DFT results

methylated amorphous SiO2 (a model of SiOCH), with 2.8 Si-CH3 and 1.4 OH per nm², Mo(CO)6 adsorbed, 1.45 nm² cell by transition-state theory on ωB97M-V//r2SCAN+rVV10 (remark: not checked against measurements; one patch of a glass that a learned potential made; the slab may have a lower form) → kB T² d ln k_des/dT for molecular desorption at 250 °C 0.52 eV, log10 of the first-order rate constant for molecular desorption in s⁻¹ at 150 °C 10.6, log10 of the first-order rate constant for molecular desorption in s⁻¹ at 250 °C 11.9, log10 of the first-order rate constant for molecular desorption in s⁻¹ at 350 °C 12.7